Within transition-state theory on rev-vdW-DF2//r²SCAN+rVV10, HfCl4 adsorbed on a full inhibitor layer of butanal (bound by butanal → C4H7O* + ½ H2; 3.8 per nm²), less one molecule per cell, on Ru (0001), bare (1.57 nm² cell, gas at 10 Pa) (remark: not checked against measurements; the inhibitors move aside, over an unknown barrier; with estimated vibrations) is found to have a log10 of the equilibrium site occupancy (fraction of sites) by the intact molecule at 250 °C, neglecting reactions of 0.0.